Simulation summary

Within PET-OMat-S+D3(BJ) (machine-learned potential), Ge substituting for Ga (next to 1 In and 3 Se) in In2Ga2SSe3 in P3m1 (under +1% of biaxial strain in the (0001) plane (on the ordered crystal's own axes), 1 in 8) is found to have a substitutional energy of 1.13 eV.